| Compound | Symmetry | Method | Remark | Mixing energy relative to AuCuIn2Te4 and AuCuAl2Te4 in the I-4 structure [meV/atom] |
|---|---|---|---|---|
| AuCuAlInTe4 | C2, monoclinic | HSE06 hybrid DFT | doubtful: it includes the strain energy of another functional's geometry | 3.445 |